Calculated properties

Crystal & Space group & System & Theory & Remark & Result \\
\hline
K2MnH5 & No. 123 & - & DFT-PBEsol & not the ground state & DOS near E$_{F}$ (about ±0.4 eV) 0.451 states/eV per atom; maximum site-projected spin moment 2.135 μ_B \\
zinc telluride (ZnTe) & F-43m & under +2.25% shear between [110] and [001] & OFR2 & - & energy relative to the unstrained structure 2.105 meV/atom; shear stress 0.745 GPa \\
TaAgPtPd & I-4m2 & - & hybrid DFT (HSE06) & - & theoretical energy band gap 0.00 eV \\
AgPt & P4/nmm & in the unit cell of RuPt & DFT (LDA) & - & DOS near E$_{F}$ (about ±0.2 eV) 0.752 states/eV per atom; average Fermi velocity 4.676 10⁵ m/s \\
aluminum orthoniobate (AlNbO$_{4}$) & Cmmm & under uniaxial strain of -3% in the [100] direction & DFT-PBEsol & - & cell volume per atom 10.0 Å3/atom \\
NbAu$_{4}$ & I4/m & - & vdW-DF-cx & - & cell volume per atom 17.3 Å3/atom \\
WSe3 & Pm-3m & +2.4% biaxial strain in the (001) plane, other dimensions held & vdW-DF-cx & doubtful & lowest Γ-point phonon frequency excluding acoustic modes (imaginary reported as negative) -90.17 cm^-1 \\
GaAl$_{2}$B$_{2}$As$_{5}$ & R3m & - & DFT-PBEsol & - & formation energy from the elements -0.05 eV/atom \\